r2SCAN-D4//ωB97X-D3(BJ) gives gaseous GeCl(OH)2 (name: chlorodihydroxogermanium) (remark: not checked against measurements) an IE_v of 9.17 eV, a first adiabatic ionization energy of 8.11 eV, an EA (vertical) of 1.88 eV, an AEA of 2.91 eV and a VDE of the anion of 3.72 eV.